Computed values

1. orthorhombic NbRe3 (space group #65): DFT (PBEsol) volume 15.2 Å³ per atom
2. tetragonal Nb5Co4P4 (space group #87): DFT (PBE) volume 13.4 Å³ per atom
3. monoclinic MgVAsO6 (space group #8), at 4.5 GPa: DFT (PBEsol) volume 10.4 Å³ per atom
4. orthorhombic CrWB2 (space group #38), +2.4% biaxial strain in the (100) plane: DFT (LDA) volume 9.4 Å³ per atom